Calculated properties

Q: What does r²SCAN give for MgCdO2 (R-3m)?
A: The r2SCAN phonon thermal conductivity in the a direction at 300 K from Boltzmann transport theory is 9.05 W/m-K, the κL along b at 300 K (r2SCAN, phonon BTE) is 9.05 W/m-K, the lattice thermal conductivity along the c axis at 300 K (BTE, r2SCAN) is 8.11 W/m-K, the thermal-conductivity-weighted median phonon mean free path at 300 K from r2SCAN BTE calculations is 19.7 nm, the isotopically pure average lattice thermal conductivity at 300 K (r2SCAN, BTE) is 8.97 W/m-K and the four-phonon contribution to the total scattering rate of heat-carrying phonons at 300 K (BTE, r2SCAN) is 7.8 %.